[DFT (PBEsol)] MnCr3Al4B4 (Cm): mean distance from Mn to its 6 nearest neighbours = 2.115 Å, mean distance from Cr to its 6 nearest neighbours = 2.124 Å
[DFT (PBEsol)] Rh4MnNiSe12 (P-1): mean distance from Mn to its 6 nearest neighbours = 2.374 Å
[DFT (PBEsol)] MnFeAlB2 (C2/m): mean distance from Mn to its 6 nearest neighbours = 2.119 Å, mean distance from Fe to its 6 nearest neighbours = 2.140 Å
[r2SCAN meta-GGA] thortveitite-type manganese pyrovanadate: mean distance from Mn to its 6 nearest neighbours = 2.134 Å